Calculated properties

We ran r2SCAN meta-GGA on an In atom (bonded to 6 O; 3.84 Å from the defect) at an O vacancy holding one H (charge -1; as H on metal; the missing O was bonded to 1 Ga and 2 Zn; nearest metals In at 1.6 Å, In at 1.8 Å, Zn at 1.9 Å, Zn at 3.5 Å and In at 3.6 Å) in amorphous InGaZnO_x (In/Ga/Zn molar ratio 5/1/3) (remark: such values missed their lab check, which had only other elements; a learned potential made the glass; it may ionize in a larger cell; metals trap two of the electrons, and in HSE06 such forms are almost never as stable as charge +1) and found that its ¹¹⁵In C_Q is -203 MHz and its electric field gradient asymmetry parameter is 0.42.
We ran HSE06 hybrid DFT on Ge on N's site in beta-Si3N4 (P63/m) (charge +2, spin 1/2, on the N site with 3 Si at a mean 1.73 Å, about C1 symmetry, nucleus: Ge with 1 N at 2.07 Å and 3 Si at 2.23 to 2.35 Å, part of the defect and with the most spin) (remark: this charge is never the stable one; the isotropic part lacks core polarization) and found that its smallest-magnitude principal value of the ⁷³Ge hyperfine tensor is -25.9 MHz, its intermediate-magnitude principal value of the ⁷³Ge hyperfine tensor is 54.8 MHz and its ⁷³Ge principal hyperfine coupling constant (largest in magnitude) is 56.0 MHz.
When V_O defect in the interface region of a-SiO₂ on a-InGaZnO₄, interface model 2 (2.3 Å into the amorphous InGaZnO4 from interface 1, total charge 0, reaction: the O vacancy + H2 → 2 H on its cations) is calculated with r2SCAN meta-GGA (remark: one path at one site in one model; not checked against measurements), the forward reaction barrier is 0.86 eV, the reverse barrier is 1.63 eV and the energy of reaction (final minus initial state) is -0.77 eV.
We ran rev-vdW-DF2 on atomic Cl adsorbed on Al/Ni-terminated NiAl(110) precovered with 6.4 CH per nm² (0.94 nm² cell) (remark: the surface itself rearranges; the layer has a lower arrangement that the search missed) and found that its smallest bond length between Cl of the adsorbate and Al of the surface is 2.17 Å.
We ran RPBE ΔSCF on r2SCAN+rVV10 geometries on a C atom (in CO; bonded to O, and to Ru of the surface) of reacted CoCp(CO)2 (split into C6H5CoO (on Ru) and CO (on Ru)) on pristine Ru(0001) (adsorbed at a surface density of 0.99 × 10¹⁴ per cm²) (remark: not checked against measurements; other products may be lower) and found that its C 1s binding energy plus the adsorbate-free surface's work function, minus the 1s binding energy of C bonded to O and Co in gas-phase CoCp(CO)2 is -2.20 eV.
We ran r2SCAN meta-GGA on an O atom (bonded to 4 Zn; 2.92 Å from the defect) at an O vacancy holding one H (charge -1; as H on metal; the missing O was bonded to 4 Zn; nearest metals Zn at 1.4 Å, Zn at 1.6 Å, Zn at 1.8 Å, Zn at 2.2 Å and Zn at 3.6 Å) in amorphous Ga-Zn-O with Ga:Zn = 1:5 (remark: not checked against measurements; a learned potential made the glass; metals trap two of the electrons, and in HSE06 such forms are almost never as stable as charge +1; without the cell's charged background, about 0.2 eV higher per unit of positive charge; with the core hole its sign may differ) and found that its O 1s binding energy shift in the initial-state approximation, relative to the O mean in the pristine film is 0.24 eV and its initial-state contribution to the O 1s binding energy shift, referenced to the same atom with no defect present is 0.07 eV.
We ran r2SCAN meta-GGA on a Ga atom (neighbours O at 1.82, 1.88 and 1.90 Å; nearest metal Zn at 2.80 Å; 3.0 Å from the defect) with the most spin in its sphere at an O vacancy holding one H (charge 0; as H on metal; the missing O was bonded to 2 Ga and 1 Zn; nearest metals Ga at 1.9 Å, Zn at 2.5 Å, Ga at 2.9 Å, Ga at 3.0 Å and In at 3.6 Å) in amorphous InGaZnO4 (remark: not checked against measurements; a learned potential made the glass; this method's Ga and In couplings were 30 to 70% too small in two measured radicals; the isotropic part lacks core polarization; this form is never the stable one in HSE06) and found that its ⁶⁹Ga isotropic HFC constant is 2130 MHz, its smallest-magnitude principal value of the ⁶⁹Ga hyperfine tensor is 2054 MHz, its intermediate-magnitude principal value of the ⁶⁹Ga hyperfine tensor is 2056 MHz and its largest-magnitude ⁶⁹Ga A-tensor principal component is 2279 MHz.
When anatase-phase TiO₂ with 1 Ba substituted for Ti and 1 O atom removed in a cell of 8 formula units (most stable of the configurations tested, unstressed, monoclinic Cm) is calculated with DD-PBE0 on r2SCAN+rVV10 geometries (remark: not checked against measurements; the anatase cell is probably only metastable; the anatase cell is partly reconstructed; functionals give different space groups), the calculated bandgap energy is 3.7 eV.
We ran HSE06 hybrid DFT on a Cu_Ti center in anatase TiO₂ (I4₁/amd) (charge -2, spin 1/2, about C2v symmetry, nucleus: O with 2 Ti at 1.86 to 1.93 Å and 1 Cu at 1.96 Å, 1.96 Å from the atom with the most spin, mean of 2 alike) and found that its ¹⁷O HFC principal value Aii (lowest in magnitude) is -36.6 MHz, its oxygen-17 hyperfine interaction tensor eigenvalue with the middle absolute value is -37.1 MHz, its ¹⁷O principal hyperfine coupling constant (largest in magnitude) is -60.1 MHz and its core-polarization contribution to the ¹⁷O isotropic hyperfine coupling constant is 5.64 MHz.
We ran r2SCAN+rVV10 on the reaction O-H* + MoO2Br2 → O-MoO2Br* + HBr on amorphous WO3 with 4.1 OH per nm² (a model of tungsten's native oxide) (1.46 nm² cell) (remark: this method missed its lab check on barriers; one patch of a glass that a learned potential made) and found that its surface reaction barrier starting from the adsorbed state is 0.66 eV and its transition-state energy relative to the separated reactants is -0.13 eV.
We ran DFT-LDA on an NbOI2-type monolayer of NbOBr2 (at -4% biaxial strain, relaxed from a polar start) (remark: not checked against measurements; it has no polar well) and found that its vacuum-aligned VBM (upper-side vacuum) is -5.810 eV and its CBM energy referenced to the top-surface vacuum level is -5.183 eV.
When SiMe3Cl adsorbed on bare GaN(10-10) (coverage 1.01 per nm², intact) is calculated with rev-vdW-DF2//r2SCAN+rVV10 (remark: not checked against measurements; at best metastable, as a reacted form is lower in r2SCAN+rVV10), the ΔE_ads (negative means binding) is -0.79 eV.
We ran harmonic transition-state theory on optB88-vdW//rev-vdW-DF2 on the reaction Mo(NH3)(CO)* → Mo(CO)* + NH3* on Mo/N-terminated β-Mo2N(001) (remark: the same calculation in rev-vdW-DF2 missed its lab check on barriers) and found that its log10 of the forward rate coefficient in s⁻¹ at 200 °C is 1.4, its log10 of the forward rate coefficient in s⁻¹ at 300 °C is 3.3 and its log10 of the forward rate coefficient in s⁻¹ at 400 °C is 4.7.
We ran LAK ΔSCF on r2SCAN geometries on a Zn atom (neighbours O at 1.91, 1.92, 1.98 and 2.31 Å; nearest metal Ga at 2.78 Å; 2.52 Å from the defect) at an O vacancy (charge +2; the missing O was bonded to 1 Ga and 2 Zn; nearest metals Zn at 2.5 Å, Zn at 2.5 Å, Ga at 2.9 Å, Ga at 3.1 Å and Ga at 3.4 Å) in amorphous Ga-Zn oxide (Ga:Zn = 1:2) (remark: not checked against measurements; a learned potential made the glass; includes a lasting rearrangement of the glass; without the cell's charged background, about 0.2 eV higher per unit of positive charge) and found that its ΔBE(Zn 2p) relative to the Zn mean in the defect-free film is 0.53 eV.
When an isolated N⁰–W⁰ atom pair (lowest-lying state found, measured from the free-atom dissociation limit) is calculated with scalar-relativistic CCSD(T) (remark: not checked against measurements; lacks spin-orbit coupling, which matters here), the two-body interaction energy at 0.8 Å separation is 133.8 eV, the two-body interaction energy at 0.9 Å separation is 74.18 eV, the two-body interaction energy at 1 Å separation is 40.14 eV, the two-body interaction energy at 1.1 Å separation is 20.21 eV, the two-body interaction energy at 1.2 Å separation is 8.293 eV and the two-body interaction energy at 1.3 Å separation is 1.159 eV.
We ran RPBE on r2SCAN+rVV10 geometries on a shorted capacitor of tetragonal (P4mm) KNbO3 (001) between VN(001) electrodes (17 cation planes thick, ending in KO, rock-salt VN strained to fit the film, abrupt single-domain model, polarity named as it started) (remark: not checked against measurements; the film lost most of its polarization as it relaxed; carriers spilled into the film in r2SCAN+rVV10, so barriers and fields reflect a pinned band edge, not the interface; rough, as the potential in the film isn't linear) and found that its Ez in the film (+z along the out-of-plane polarization) is -0.1 MV/cm.
When an In_C center in 4H-SiC (P6₃mc) (polytype 4H, C h-site, defect charge +2, spin 2S = 3, no carrier-phonon scattering, N_def = 1×10²⁰ cm⁻³) is calculated with r2SCAN + T-matrix and Boltzmann transport (remark: this method missed its lab check on dopants that give free carriers; the defect's scattering is probably a little low; leaves out scattering by the defect's spin or reorientation), the κL (⊥ c, 300 K) is 149 W/(m K) and the c-axis lattice thermal conductivity κL at 300 K is 133 W/(m K).
We ran r2SCAN + Boltzmann transport with a constant relaxation time on TiGeSb (P4/nmm) (r²SCAN geometry) (remark: this method missed its lab check on Hall coefficients for a constant mean free path; a component's sign depends on the scattering that is assumed; so anisotropic that a polycrystal's value can lie far from the mean) and found that its ordinary RH (B ∥ a, B → 0, 295 K) is -0.875 ×10⁻¹⁰ m³/C, its ordinary Hall resistivity per unit field ρH/B at 295 K for weak B along c (negative for electron-like conduction) is 2.39 ×10⁻¹⁰ m³/C and its direction-averaged initial slope dρ_H/dB of the ordinary Hall resistivity at 295 K (negative if electron-like) is 0.215 ×10⁻¹⁰ m³/C.
We ran HSE06 on r2SCAN+rVV10 geometries on rock-salt Ga₀.₇₅Sc₀.₂₅N doped with 2.08 at.% Y (cation basis) (σ = 0, single SQS configuration, Ga₃₅Sc₁₂YN₄₈) (remark: not checked against measurements) and found that its valence-band maximum relative to that of the wurtzite phase, aligned at the anions is 0.58 eV and its CBM relative to wurtzite CBM (aligned at the anions) is -0.41 eV.
We ran r2SCAN with HSE06 band edges on a Cᵢ center in zircon-type HfSiO₄ (remark: a lower state may be missing; such peaks were too low in GaN) and found that its free-to-bound emission peak (radiative hole capture, initial q = +1) is 1.71 eV.
We ran r2SCAN on r2SCAN+rVV10 geometries on the adsorbed product of the step O-Zr(C5H5)(NMe2)2* → O-ZrH(C5H5)(NMe2)* + MeN=CH2 (earlier: ZrCp(NMe2)3 binds at O-H and loses NMe2 as HNMe2) on (101) surface of α-cristobalite SiO₂ with a single-silanol density of 4.9 nm⁻² (adsorbed at a surface density of 0.61 × 10¹⁴ per cm²) (remark: the product may have lower forms) and found that its adsorption-induced vacuum level shift ΔE_vac (relative to the surface without adsorbate) is -0.68 eV.
We ran DFT (PBEsol) on coherently strained Ni on W(100) (remark: the same calculation in r2SCAN+rVV10 missed its lab check on wetting) and found that its per-atom energy of deposited monolayer 1 relative to the unstrained bulk metal (negative if the film wets the substrate) is -0.81 eV, its energy per atom to add ML 2, referenced to strain-free bulk metal is -0.14 eV, its energy per atom to add ML 3, referenced to strain-free bulk metal is 0.49 eV, its Δγ for the first monolayer, bulk-metal reference is -1.30 J m⁻², its per-atom atomization energy of the first adsorbed monolayer, to free atoms and the bare substrate is 6.27 eV and its energy per film atom to move the first monolayer from on top of the substrate to just below its top layer is 1.15 eV.
We ran PBE0-D3(BJ)//ωB97X-D3(BJ) on the gas-phase dissociative ionization e⁻ + SiFI → SiF + I⁺ + 2 e⁻ (remark: not checked against measurements) and found that its thermochemical reaction threshold ΔE(0 K) is 13.48 eV.
When HfO₂ (polar orthorhombic Pca2₁) doped with La on 6.25% of the cation sublattice and charge-balanced by vacancies on 1.56% of O sites (Hf₃₀La₂O₆₃ SQS (one configuration), (001) film, in-plane strain +3% biaxial, single domain, long axis labelled 1, polarization axis labelled 3 with its sense taken from the fluorite parent) is calculated with DFT (PBEsol) (remark: not checked against measurements), the d33,eff of a clamped film along the film normal is -12.80 pm/V.